Q: What does HSE06 give for wurtzite AlN with Si on 18.8% of the cation sites and compensating vacancies on 6.25% of the cation sites (stress-free, one quasi-random Al36Si9N48 cell) (remark: the same calculation in r2SCAN+rVV10 missed its lab check)?
A: The εxx^∞ (x ⊥ c) is 4.11 and the extraordinary component of the high-frequency dielectric tensor, E ∥ c is 4.27.

Task: estimate the GGA-PBEsol result for wurtzite GaN doped with 16.7% Sc on the cation sites ((0001) growth plane, -3% biaxial strain, disorder represented by a single quasi-random Ga40Sc8N48 supercell) (remark: the same calculation in r2SCAN+rVV10 missed its lab check).
Answer: εxx^∞ (x ⊥ c) 5.92 and extraordinary component of the high-frequency dielectric tensor, E ∥ c 6.25

Q: What does r²SCAN give for wurtzite Al0.75Sc0.25N doped with 16.7% La on the cation sites ((0001) growth plane, +3% biaxial strain, disorder represented by a single quasi-random Al28Sc12La8N48 supercell) (remark: the same calculation in r2SCAN+rVV10 missed its lab check)?
A: The εxx^∞ (x ⊥ c) is 5.67 and the extraordinary component of the high-frequency dielectric tensor, E ∥ c is 5.82.

Task: estimate the HSE06 result for wurtzite Al0.83Sc0.17N doped with 4.17% Gd on the cation sites (zero stress, one Al38Sc8Gd2N48 special quasirandom structure (SQS)) (remark: the same calculation in r2SCAN+rVV10 missed its lab check).
Answer: εxx^∞ (x ⊥ c) 4.59 and extraordinary component of the high-frequency dielectric tensor, E ∥ c 4.74

Task: estimate the r²SCAN+rVV10 result for wurtzite Al0.67Sc0.33N doped with 8.33% Y on the cation sites ((0001) growth plane, -2% biaxial strain, disorder represented by a single quasi-random Al28Sc16Y4N48 supercell) (remark: this method missed its lab check).
Answer: εxx^∞ (x ⊥ c) 5.21 and extraordinary component of the high-frequency dielectric tensor, E ∥ c 5.35

Q: What does r²SCAN+rVV10 give for AlN (wurtzite), Hf content 6.25% of cation sites, compensating cation vacancies 2.08% of cation sites ((0001) growth plane, +1% biaxial strain, disorder represented by a single quasi-random Al44Hf3N48 supercell) (remark: this method missed its lab check)?
A: The εxx^∞ (x ⊥ c) is 4.42 and the extraordinary component of the high-frequency dielectric tensor, E ∥ c is 4.61.

Q: What does LDA give for wurtzite AlN alloyed with La at 25% of cation sites, where La-containing and La-free basal cation planes alternate (fully relaxed Al36La12N48 supercell) (remark: the same calculation in r2SCAN+rVV10 missed its lab check)?
A: The εxx^∞ (x ⊥ c) is 6.45 and the extraordinary component of the high-frequency dielectric tensor, E ∥ c is 5.91.

Q: What does GGA-PBEsol give for wurtzite GaN with La on 33.3% of the cation sites ((0001) film at -2% biaxial strain, one quasi-random Ga32La16N48 cell) (remark: the same calculation in r2SCAN+rVV10 missed its lab check)?
A: The εxx^∞ (x ⊥ c) is 7.61 and the extraordinary component of the high-frequency dielectric tensor, E ∥ c is 7.72.

Q: What does LDA give for wurtzite Al0.75Sc0.25N doped with 8.33% La on the cation sites ((0001) growth plane, +2% biaxial strain, disorder represented by a single quasi-random Al32Sc12La4N48 supercell) (remark: the same calculation in r2SCAN+rVV10 missed its lab check)?
A: The εxx^∞ (x ⊥ c) is 5.77 and the extraordinary component of the high-frequency dielectric tensor, E ∥ c is 5.97.

Task: estimate the r²SCAN result for Sc-doped wurtzite AlN (50% of cations replaced), dopants in full columns along [0001] (fully relaxed Al24Sc24N48 supercell) (remark: the same calculation in r2SCAN+rVV10 missed its lab check).
Answer: εxx^∞ (x ⊥ c) 5.32 and extraordinary component of the high-frequency dielectric tensor, E ∥ c 5.59

Q: What does GGA-PBEsol give for wurtzite AlN doped with 8.33% Lu on the cation sites ((0001) growth plane, -2% biaxial strain, disorder represented by a single quasi-random Al44Lu4N48 supercell) (remark: the same calculation in r2SCAN+rVV10 missed its lab check)?
A: The εxx^∞ (x ⊥ c) is 4.77 and the extraordinary component of the high-frequency dielectric tensor, E ∥ c is 5.02.

Q: What does HSE06 give for wurtzite Zn0.67Mg0.33O doped with 4.17% Sr on the cation sites (zero stress, one Zn30Mg16Sr2O48 special quasirandom structure (SQS)) (remark: the same calculation in r2SCAN+rVV10 missed its lab check)?
A: The εxx^∞ (x ⊥ c) is 3.33 and the extraordinary component of the high-frequency dielectric tensor, E ∥ c is 3.38.

Task: estimate the r²SCAN result for calcium- and zirconium-codoped wurtzite AlN, with 16.7% and 16.7% of cation sites occupied, respectively ((0001) growth plane, +2% biaxial strain, disorder represented by a single quasi-random Al32Ca8Zr8N48 supercell) (remark: the same calculation in r2SCAN+rVV10 missed its lab check).
Answer: εxx^∞ (x ⊥ c) 5.11 and extraordinary component of the high-frequency dielectric tensor, E ∥ c 5.27

Q: What does GGA-PBEsol give for zinc- and germanium-codoped wurtzite AlN, with 8.33% and 8.33% of cation sites occupied, respectively (zero stress, one Al40Zn4Ge4N48 special quasirandom structure (SQS)) (remark: the same calculation in r2SCAN+rVV10 missed its lab check)?
A: The εxx^∞ (x ⊥ c) is 4.81 and the extraordinary component of the high-frequency dielectric tensor, E ∥ c is 5.08.

Task: estimate the r²SCAN+rVV10 result for wurtzite AlN doped with Be on 12.5% of cation sites and charge-compensated by vacancies on 4.17% of the N sites (zero stress, one Al42Be6N46 special quasirandom structure (SQS)) (remark: this method missed its lab check).
Answer: εxx^∞ (x ⊥ c) 4.19 and extraordinary component of the high-frequency dielectric tensor, E ∥ c 4.38

Task: estimate the HSE06 result for Al0.75Sc0.25N (wurtzite), Si content 18.8% of cation sites, compensating cation vacancies 6.25% of cation sites (zero stress, one Al24Sc12Si9N48 special quasirandom structure (SQS)) (remark: the same calculation in r2SCAN+rVV10 missed its lab check).
Answer: εxx^∞ (x ⊥ c) 4.64 and extraordinary component of the high-frequency dielectric tensor, E ∥ c 4.83